DFT results

formula & case & method & remark & result \\
\hline
Mo solute at the (10-11)[1-210] symmetrical tilt grain boundary in hcp Ru & one segregated atom for every 0.66 nm² of boundary & DFT (PBEsol) & the same calculation in r2SCAN missed its lab check & minimum segregation energy over all sites, relative to a substitutional site in bulk Ru (negative if bound) -0.24 eV \\
interfacial Zr in the Ru(0001)/β-Si3N4(0001) coincidence-lattice supercell & 1 solute per 1.58 nm², 25:3 surface unit cell match, twist angle 30°, Si3N4 strain 2.6% and 2.6% & r2SCAN meta-GGA & not checked against measurements; an idealized interface, with no sites tried inside the Si3N4 & minimum segregation energy over all sites, relative to a substitutional site in bulk Ru (negative if bound) -2.42 eV \\
Co at the coincidence interface of Ru(0001) with Ti-terminated TiN(111) & substituting on the most open Ru site, one solute atom per 1.01 nm², matched at 16:13 surface cells, rotated by 13.9°, TiN strained by 0.3% and 0.3% & r2SCAN meta-GGA & not checked against measurements; an idealized interface, with no sites tried inside the TiN & ΔE_seg (bulk Ru substitutional reference, negative = exothermic segregation) -0.23 eV \\
interfacial Cl at coincident Ru(0001)/3C-SiC(111) (Si-terminated) & 1 solute per 0.76 nm², 4:3 surface unit cell match, twist angle 30°, SiC strain 1.4% and 1.4% & DFT (PBEsol) & not checked against measurements; an idealized interface, with no sites tried inside the SiC & minimum segregation energy over all sites, relative to a substitutional site in bulk Ru (negative if bound) -1.68 eV \\